Relaxed structures from a DFT study of the reaction Si3H8* → SiH3SiH2* + SiH3* on Si-terminated IrSi(011) (axes b < a < c) precovered with 4.4 PF3 per nm²

They can include metastable forms and reference structures, such as a clean host or a free molecule. Learned potentials proposed many of the starting structures, and made any amorphous part.

A slab (F21Ir48P7Si48), relaxed in rev-vdW-DF2 with the first 48 atoms held:
124
Lattice="13.176 0 0 -5.5698 11.9409 0 0 0 27.5" pbc="T T F"
Si 6.923 2.416 6
Si -0.296 2.818 6
Si 2.237 5.401 6
Si 8.194 5.803 6
Si -2.449 8.386 6
Si 3.507 8.788 6
Si 6.04 11.371 6
Si -1.179 11.774 6
Ir 0.398 0.6 6.788
Ir 4.62 2.107 6.788
Ir 8.888 3.585 6.788
Ir -0.066 5.092 6.788
Ir 4.201 6.571 6.788
Ir 8.423 8.078 6.788
Ir -0.485 9.556 6.788
Ir 3.737 11.063 6.788
Ir 6.696 0.194 7.05
Ir 10.963 1.672 7.05
Ir 2.009 3.179 7.05
Ir 6.277 4.657 7.05
Ir -2.677 6.164 7.05
Ir 1.59 7.643 7.05
Ir 5.812 9.15 7.05
Ir -3.096 10.628 7.05
Si 2.703 0.961 7.837
Si 8.66 1.364 7.837
Si 11.193 3.947 7.837
Si 3.973 4.349 7.837
Si 6.506 6.932 7.837
Si -0.713 7.334 7.837
Si 1.82 9.917 7.837
Si 7.777 10.319 7.837
Si 12.434 0.724 8.916
Si 5.215 1.126 8.916
Si 7.747 3.709 8.916
Si 0.528 4.111 8.916
Si 3.061 6.694 8.916
Si 9.018 7.096 8.916
Si -1.625 9.68 8.916
Si 4.331 10.082 8.916
Ir 10.131 0.415 9.704
Ir 1.222 1.894 9.704
Ir 5.444 3.401 9.704
Ir 9.712 4.879 9.704
Ir 0.758 6.386 9.704
Ir 5.025 7.864 9.704
Ir -3.929 9.371 9.704
Ir 0.339 10.849 9.704
Ir 3.301 0.002 9.894
Ir 7.541 1.505 9.908
Ir -1.38 2.986 9.903
Ir 2.846 4.493 9.909
Ir 7.101 5.966 9.899
Ir -1.837 7.465 9.904
Ir 2.419 8.949 9.905
Ir 6.65 10.452 9.897
Si 3.514 2.278 10.707
Si 9.473 2.679 10.771
Si -1.128 5.23 10.783
Si 4.78 5.663 10.784
Si 7.35 8.211 10.764
Si 0.106 8.624 10.763
Si 2.687 11.19 10.757
Si -4.615 11.65 10.765
Si 6.203 2.485 11.829
Si 8.55 5.144 11.845
Si -3.199 8.414 11.843
Si -0.801 11.05 11.827
Si 5.298 11.422 11.849
Si 0.079 2.144 11.871
Si 1.46 5.461 11.881
Si 3.868 8.098 11.863
Ir 6.88 0.248 12.476
Ir 10.949 1.882 12.516
Ir 6.283 4.86 12.527
Ir -2.508 6.232 12.523
Ir 1.577 7.835 12.544
Ir 5.991 9.217 12.503
Ir -3.115 10.81 12.467
Ir 2.156 3.267 12.564
Ir 4.211 1.303 12.747
Ir 8.294 2.826 13.235
Ir -0.501 4.297 13.195
Ir 3.653 5.837 13.191
Ir 8.017 7.276 13.205
Ir -1.041 8.859 13.192
Ir 3.329 10.253 13.185
Ir 7.454 11.83 13.169
Si 9.125 0.633 13.328
Si 4.445 3.573 13.32
Si 8.227 9.602 13.318
Si 0.984 10.03 13.343
Si 1.917 1.051 13.372
Si 10.305 4.048 13.371
Si -0.284 6.633 13.415
Si 5.673 7.034 13.379
P -1.665 9.394 15.235
P 7.52 2.558 15.296
P 8.35 6.772 15.323
P 3.441 9.793 15.342
P 7.023 11.736 15.338
P -0.397 3.853 15.357
P 3.24 5.72 15.359
F -1.27 10.838 15.731
F 7.169 1.103 15.813
F 6.197 3.245 15.825
F -3.15 9.4 15.794
F 9.8 6.567 15.92
F 0.501 2.728 16.001
F 2.747 4.371 16.021
F 7.686 5.5 15.976
F 4.344 8.664 15.976
F 6.519 10.392 16.002
F 11.587 0.775 16.054
F 11.438 3.522 16.135
F 2.249 6.696 16.097
F 2.098 9.438 16.109
F 0.653 0.011 16.298
F 0.045 5.046 16.292
F 4.492 5.929 16.301
F 3.865 10.975 16.296
F 7.832 7.815 16.385
F -1.018 8.584 16.425
F 8.476 2.955 16.48
